Computed values

optPBE-vdW run on LuH₂Cl (R3̄m) (remark: without LO-TO splitting) finished: highest zone-center phonon = 1338 cm-1